First-principles data

Calculations on V_O + H near the interface of o-Hf0.5Zr0.5O2(100) on amorphous Al2O3 (0.7 Å into the amorphous Al2O3 from interface 1) with HSE06 (remark: one site in one model; the passivant doesn't stay bonded at the defect; its depth differs with its charge; this method missed its lab check) yield an E(+3/+1) − Ev, orthorhombic Hf0.5Zr0.5O2 of 2.83 eV.